{"compound": "non-crystalline Ga-Zn oxide of metal composition Ga:Zn = 1:1", "system": "Ga atom (bonded to 4 O at 1.86 to 1.91 Å), non-defective cell, melt-quench realization 3", "method": "r²SCAN with semicore states", "remark": "such values missed their lab check; a learned potential made the glass; the sign means little, as η is near 1", "gallium-71 quadrupolar coupling C_Q [MHz]": -22.3}